Computed values

Crystal, Space group, Case, Functional, Remark, Result
amorphous gallium zinc oxide with an atomic Ga:Zn ratio of 1:2, -, "O atom (bonded to 3 Ga; 4.00 Å from the defect) at interstitial H (charge +1; as a hydroxyl; nearest metals Ga at 2.4 Å, Zn at 2.4 Å, Zn at 2.4 Å, Zn at 2.7 Å and Zn at 2.9 Å)", HSE06 on r²SCAN geometries, such values missed their lab check; a learned potential made the glass; includes a lasting rearrangement of the glass, quadrupole coupling C_Q of ¹⁷O 5.81 MHz
amorphous InGaZnO₄ quenched at 270 K/ps, -, "O atom (bonded to 2 In and 2 Zn; 3.30 Å from the defect) at an O vacancy holding one H (charge +1; as H on metal; the missing O was bonded to 2 In, 1 Ga and 1 Zn; nearest metals Ga at 1.8 Å, Zn at 2.2 Å, In at 2.6 Å, In at 2.8 Å and Ga at 3.3 Å)", r2SCAN meta-GGA, "not checked against measurements; a learned potential made the glass; without the cell's charged background, about 0.2 eV higher per unit of positive charge; with the core hole its sign may differ", initial-state O 1s binding-energy shift (relative to its element's mean in the defect-free film) 0.41 eV; initial-state O 1s binding-energy shift (relative to the same atom without the defect) 0.28 eV
corundum (Al₂O₃), -, "carbon–vacancy defect pair (CAl–VAl), charge -2, C3 symmetry, local vibrational mode: the 2nd highest of 2, mostly of atoms other than the defect's C", r2SCAN meta-GGA, -, "share of the mode's kinetic energy (on an O 1.29 Å from the defect's C, the highest in share of 3 such) 0.33; share of the mode's kinetic energy (on an O 1.29 Å from the defect's C, the 2nd highest in share of 3 such) 0.33; share of the mode's kinetic energy (on an O 1.29 Å from the defect's C, the 3rd highest in share of 3 such) 0.33"
α-quartz SiO₂, "P3₂21, No. 154", "fluorine replacing oxygen (FO), net magnetization 1 μB (q = 0), 0 μB (q = -1), metastable geometry for q = -1", DD-r²SCAN, one charge is never the lowest (negative U); such values missed their lab check, emission width at 0 K (electron capture at charge 0) 0.70 eV; emission width at 0 K (hole capture at charge -1) 0.71 eV